r2SCAN+rVV10 run on monoclinic MgCd2Te3 (space group Cc, #9) finished: density = 5.12 g/cm³, energy above competing phases = 2 meV/atom, cohesive energy = 2.68 eV/atom
r2SCAN run on Cu3P (space group I-43d) finished: density = 7.23 g/cm³, energy above competing phases = 10 meV/atom, cohesive energy = 3.85 eV/atom, states at Fermi level = 0.20 per eV per atom; vs observed: Cu3P (P63cm): density = 7.147 g/cm³